Computed values

MoPdSe4 in P21/c / SevenNet-l3i5 (machine-learned potential) / enthalpy of formation: -0.26 eV atom⁻¹